Simulation summary

According to diffusion Monte Carlo on cohesion (with LDA's fixed nodes), orthorhombic NaIO$_3$ (Pnma, No. 62) has a DMC atomization energy per atom of 2.97 eV per atom.
At the r2SCAN+rVV10 level, Ba2Sc2O5 (Pbam) shows a compression modulus of 111 GPa.
According to r2SCAN+U, triclinic Ca$_4$MgGa$_8$O$_{17}$ (P1, No. 1) (spin polarisation off) has an E$_{form}$ of -2.58 eV per atom.
At the r²SCAN level, cubic ZrTi$_3$N (Pm$\bar{3}$m, No. 221) shows an atomic volume of 15.2 Å³ per atom.